| compound | case | theory | remark | result |
|---|---|---|---|---|
| a free-standing (101) film of 8 cation layers cut from polar orthorhombic (Pca21) ZrO2 | polar axis c, with 1 × (O added as a peroxide) on each face per 37 Å² cell | LDA on r²SCAN+rVV10 geometries | not checked against measurements; includes the effect of the field from its faces' net charge; the bare film is only metastable; it may have no barrier to the lower form; only metastable | energy change from the bare film (per O added as a peroxide, taking up O2, negative if favorable) -0.216 eV |
| a free-standing (101) film of 8 cation layers cut from polar orthorhombic (Pca21) HfO2 | polar axis c, with 1 × (NH2⁻ added on the positive face and H⁺ added on the negative face) per 36 Å² cell | r²SCAN+rVV10 | not checked against measurements; the bare film is only metastable | energy change from the bare film (per pair of charges put on the faces, taking up NH3, negative if favorable) -3.030 eV |
| substrate-free Hf0.5Zr0.5O2 film with a thickness of 12 cation layers, cut parallel to the (101) plane of the polar Pca21 crystal | spontaneous polarization along c, Hf/Zr/Hf/Zr plane sequence, 1 OH⁻/37 Å² added to the + face, 1 H⁺/37 Å² to the − face | one-shot HSE06 on r²SCAN+rVV10 orbitals and geometries | not checked against measurements; the bare film is only metastable | energy change from the bare film (per pair of charges put on the faces, taking up H2O, negative if favorable) -3.205 eV |